AuScTe₂ in P2₁/c, No. 14 / r²SCAN+rVV10 / bulk modulus 26 GPa
Be₂Er₂GeO₇ in P4̄2₁m, No. 113 / r2SCAN / bulk modulus 171 GPa
Ba₃S₂Se in P3̄m1, No. 164 / r²SCAN+rVV10 / bulk modulus 44 GPa
Cu₃LaRh₂ in P6/mmm, No. 191 / r2SCAN / bulk modulus 135 GPa
antiperovskite Mn₃NRh in Pm3̄m, No. 221 / r2SCAN / bulk modulus 158 GPa
GaPtSi in P4/nmm, No. 129 / r2SCAN / bulk modulus 142 GPa
Ba3Pt2Au4 in C2/m / r2SCAN / bulk modulus 60 GPa
AlLaMgNi in Cmc2₁, No. 36 / r2SCAN / bulk modulus 68 GPa
Ca₂Cu₂Sn in C2/c, No. 15 / r2SCAN / bulk modulus 56 GPa
Au₃RhY₄ in P4/mmm, No. 123 / r2SCAN / bulk modulus 100 GPa
MnPd6Cu in Fm-3m / r2SCAN / bulk modulus 169 GPa
GeIrO₄ in Cmmm, No. 65 / r2SCAN / bulk modulus 267 GPa